Formula  Theory  Remark  Result  measured
GaAs(100) deposited on Ba2HfS4(001)  r2SCAN+rVV10 with HSE06 band edges  -  valence-band offset (GaAs minus Ba2HfS4) 2.06 eV; conduction-band offset (GaAs minus Ba2HfS4) 1.74 eV  -
tetragonal ZrO2(100) deposited on cubic GaN(110)  r2SCAN+rVV10 with HSE06 band edges  -  valence-band offset (ZrO2 minus GaN) -1.37 eV; conduction-band offset (ZrO2 minus GaN) 1.32 eV  the interface of GaN with ZrO2: valence band offset = 1 eV (GaN's edge is the higher, film, ZrO2 by atomic layer deposition, XPS), conduction band offset = 1.2 eV (ZrO2's edge is the higher, film, ZrO2 by atomic layer deposition, XPS)
BaF2(111) deposited on hexagonal MoS2(0001)  r2SCAN+rVV10 with HSE06 band edges  -  valence-band offset (BaF2 minus MoS2) -3.43 eV; conduction-band offset (BaF2 minus MoS2) 3.96 eV  -
I-42d CuAlTe2(001) on F-43m ZnTe(100), fit 2  r2SCAN+rVV10 with HSE06 band edges  not checked against measurements  valence-band offset (CuAlTe2 minus ZnTe) 0.21 eV; conduction-band offset (CuAlTe2 minus ZnTe) 0.29 eV  -
R-3m NaTlO2(10-11) on Ibam SiSe2(100)  r2SCAN+rVV10 with HSE06 band edges  -  valence-band offset (NaTlO2 minus SiSe2) 0.32 eV; conduction-band offset (NaTlO2 minus SiSe2) -0.51 eV  -
Li2CeN2(0001) deposited on rhombohedral InSe(0001)  r2SCAN+rVV10 with HSE06 band edges  -  valence-band offset (Li2CeN2 minus InSe) 0.90 eV; conduction-band offset (Li2CeN2 minus InSe) 2.45 eV  -
CuGaTe2(103) deposited on LiBr(100)  r2SCAN+rVV10 with HSE06 band edges  -  valence-band offset (CuGaTe2 minus LiBr) 2.84 eV; conduction-band offset (CuGaTe2 minus LiBr) -2.10 eV  -
BaSnF6(01-12) deposited on cubic CdS(110)  r2SCAN+rVV10 with HSE06 band edges  -  valence-band offset (BaSnF6 minus CdS) -4.07 eV; conduction-band offset (BaSnF6 minus CdS) 1.57 eV  -
CdSiAs2(110) deposited on AgInS2(110), lattice match 3  r2SCAN+rVV10 with dielectric-dependent hybrid r2SCAN band edges  this method missed its lab check  valence-band offset (CdSiAs2 minus AgInS2) 0.72 eV; conduction-band offset (CdSiAs2 minus AgInS2) 0.50 eV  -
cubic CdS(110) deposited on Ge(110)  HSE06 hybrid DFT  -  valence-band offset (CdS minus Ge) -1.90 eV  the interface of Ge with CdS: valence band offset = 1.75 eV (Ge's edge is the higher)
hexagonal BN(0001) deposited on RuP2(010)  r2SCAN+rVV10 with HSE06 band edges  -  valence-band offset (BN minus RuP2) -0.91 eV; conduction-band offset (BN minus RuP2) 3.56 eV  -
Rb2S3(100) deposited on SiC(110) (F-43m)  r2SCAN+rVV10 with HSE06 band edges  -  valence-band offset (Rb2S3 minus SiC) 0.21 eV; conduction-band offset (Rb2S3 minus SiC) 0.39 eV  -
AlInAs2(001) [zincblende (100)] deposited on BiOF(001)  r2SCAN+rVV10 with HSE06 band edges  -  valence-band offset (AlInAs2 minus BiOF) 3.25 eV  -
cubic CdS(100) deposited on MgGeAs2(001)  r2SCAN+rVV10 with dielectric-dependent hybrid r2SCAN band edges  not checked against measurements  valence-band offset (CdS minus MgGeAs2) -1.12 eV; conduction-band offset (CdS minus MgGeAs2) -0.20 eV  -
GaAs(110) deposited on MgSiAs2(110), lattice match 2  r2SCAN+rVV10 with HSE06 band edges  this method missed its lab check  valence-band offset (GaAs minus MgSiAs2) 0.59 eV; conduction-band offset (GaAs minus MgSiAs2) 0.14 eV  -
P-4m2 InGaAs2(112) [zincblende (110)] on P-4m2 AlInP2(100) [zincblende (110)], fit 3  r2SCAN+rVV10  not checked against measurements  valence-band offset (InGaAs2 minus AlInP2) 0.67 eV; conduction-band offset (InGaAs2 minus AlInP2) -0.89 eV  -